Task: estimate the ωB97M-V//ωB97X-D3(BJ) result for gaseous SOBr2 (name: thionyl bromide).
Answer: proportion of Br 4p character in the vertically ionised molecular orbital 44 %, proportion of O 2p character in the vertically ionised molecular orbital 31 %, proportion of S 3p character in the vertically ionised molecular orbital 14 %, proportion of S 3s character in the vertically ionised molecular orbital 8 % and RMS radius of the orbital vacated by vertical ionization 2.0 Å

Q: What does ωB97M-V//ωB97X-D3(BJ) give for gaseous RuOBr2 (name: dibromooxoruthenium) (remark: a ground state's spin is unsure)?
A: The proportion of Br 4p character in the vertically ionised molecular orbital is 51 %, the proportion of Ru 4d character in the vertically ionised molecular orbital is 49 % and the RMS radius of the orbital vacated by vertical ionization is 1.9 Å.

Task: estimate the ωB97M-V//ωB97X-D3(BJ) result for gaseous AuBr (name: gold monobromide).
Answer: proportion of Br 4p character in the vertically ionised molecular orbital 88 %, proportion of Au 5d character in the vertically ionised molecular orbital 11 % and RMS radius of the orbital vacated by vertical ionization 1.5 Å

Task: estimate the ωB97M-V//ωB97X-D3(BJ) result for gaseous TaCl2Br3 (name: tribromodichlorotantalum).
Answer: proportion of Br 4p character in the vertically ionised molecular orbital 97 % and RMS radius of the orbital vacated by vertical ionization 2.2 Å